Computed values

Compound	Case	Functional	Remark	Result
MeNH2 adsorbed on bare Ir(111)	associative (non-dissociative) adsorption at 0.98 nm⁻²	RPBE	the same calculation in r2SCAN+rVV10 missed its lab check	adsorption energy (negative if bound) -0.76 eV
Hf(NEt2)4 adsorbed on hydroxylated α-Al2O3(0001), with 15.3 bridging OH per nm²	associative (non-dissociative) adsorption at 0.73 nm⁻²	HSE06-D3//r2SCAN+rVV10	not checked against measurements	adsorption energy (negative if bound) -1.41 eV
H2O adsorbed on Rh(111) precovered with 7.0 Cl per nm²	1.01 nm² cell	RPBE//rev-vdW-DF2	the same calculation in rev-vdW-DF2 missed its lab check on clean surfaces	adsorption energy (negative if bound) -0.08 eV; change in adsorption energy from the clean surface (positive if weaker) 0.00 eV
Ta(NMe2)5 adsorbed on W(110), with half a layer of O in threefold hollows (2×1)	associative (non-dissociative) adsorption at 0.88 nm⁻²	rev-vdW-DF2	not checked against measurements	adsorption energy (negative if bound) -1.12 eV
HF on hydroxyl-covered β-Ga₂O₃(010), terminal OH density 5.8 nm⁻², bridging OH density 5.8 nm⁻²	associative (non-dissociative) adsorption at 0.73 nm⁻²	rev-vdW-DF2//r2SCAN+rVV10	not checked against measurements; at best metastable, as a reacted form is lower in r2SCAN+rVV10	adsorption energy (negative if bound) -0.78 eV
SiH3F adsorbed on Si-terminated C49-TiSi2(021) (axes a < c < b)	-	r2SCAN+rVV10//rev-vdW-DF2	the same calculation in rev-vdW-DF2 missed its lab check	adsorption energy (negative if bound) -0.38 eV; formation energy (against HF(g), SiH4(g) and H2(g)) -1.54 eV
(allyl)(cyclopentadienyl)palladium adsorbed on α-cristobalite SiO2(101) with 4.9 single silanols per nm²	associative (non-dissociative) adsorption at 0.61 nm⁻²	r2SCAN+rVV10	this method missed its lab check	adsorption energy (negative if bound) -0.81 eV
CH3Cl adsorbed on Si-terminated hexagonal MoSi2(10-11)	-	optB88-vdW//rev-vdW-DF2	the same calculation in rev-vdW-DF2 missed its lab check	adsorption energy (negative if bound) -0.41 eV; formation energy (against CH4(g), HCl(g) and H2(g)) 0.42 eV
HCOOH on Ru(101̄1)	-	r2SCAN+rVV10//rev-vdW-DF2	the same calculation in rev-vdW-DF2 missed its lab check	adsorption energy (negative if bound) -1.36 eV; formation energy (against H2O(g), CH4(g) and H2(g)) 0.90 eV
atomic H adsorbed on AlN(10-10), with one OH on each top Al and one H on each top N	at an adsorbate coverage of 1.08 per square nanometre	rev-vdW-DF2//r2SCAN+rVV10	not checked against measurements; the surface is metastable, as it has a lower form	adsorption energy (negative if bound) -0.11 eV; adsorption energy (against half a free H2 molecule) 2.32 eV
HCHO on an unpassivated Ge(100) wafer surface, p(2×2) with buckled dimers	associative (non-dissociative) adsorption at 0.78 nm⁻²	RPBE-D3//r2SCAN+rVV10	the same calculation in r2SCAN+rVV10 missed its lab check	adsorption energy (negative if bound) -0.76 eV
H₂Se on freestanding 1L-MoS₂	associative (non-dissociative) adsorption at 0.72 nm⁻²	ωB97M-V//r2SCAN+rVV10	not checked against measurements	adsorption energy (negative if bound) -0.21 eV
CH₃CHO on the Si-terminated IrSi(011) surface (axes b < a < c)	-	rev-vdW-DF2	this method missed its lab check	adsorption energy (negative if bound) -1.67 eV; formation energy (against CH4(g), H2O(g) and H2(g)) 0.88 eV
NH3 adsorbed on aminated monoclinic HfO2(001), with 3.8 bridging NH2 and 3.8 bridging OH per nm²	coverage 0.95 per nm², intact	HSE06-D3//r2SCAN+rVV10	not checked against measurements; the surface is metastable, as it has a lower form	adsorption energy (negative if bound) -0.91 eV
SiMe3(OMe) adsorbed on Si(100)-(2×1), with one OH and one H on each dimer, and every OH on the same side of the row	associative (non-dissociative) adsorption at 0.85 nm⁻²	ωB97M-V//r2SCAN+rVV10	not checked against measurements	adsorption energy (negative if bound) -0.71 eV
BCl3 adsorbed on bare Co(0001)	coverage 1.19 per nm², intact	vdW-DF2	the same calculation in r2SCAN+rVV10 missed its lab check; at best metastable, as a reacted form is lower in r2SCAN+rVV10	adsorption energy (negative if bound) -0.24 eV